tetragonal MoLaO4 (P4/nbm, no. 125) / r²SCAN+U and HSE06 / frequency of the strongest IR mode: 587 1/cm / absolute infrared intensity of the most intense band: 2207 km/mol / total infrared absorption intensity: 6801 km/mol / frequency of the highest polar LO mode: 853 1/cm
rhombohedral rhodium trifluoride (R-3c, no. 167) / DFT (r2SCAN) / frequency of the strongest IR mode: 553 1/cm / absolute infrared intensity of the most intense band: 643 km/mol / total infrared absorption intensity: 1050 km/mol / frequency of the highest polar LO mode: 610 1/cm
Y2Cr3O12 (Fddd) / DFT (r2SCAN) / frequency of the strongest IR mode: 870 1/cm / absolute infrared intensity of the most intense band: 2599 km/mol / total infrared absorption intensity: 13450 km/mol / frequency of the highest polar LO mode: 1041 1/cm
trigonal V2MnAg2BaO8 (P-3, no. 147) / r²SCAN+U and HSE06 / frequency of the strongest IR mode: 754 1/cm / absolute infrared intensity of the most intense band: 5349 km/mol / total infrared absorption intensity: 9868 km/mol / frequency of the highest polar LO mode: 937 1/cm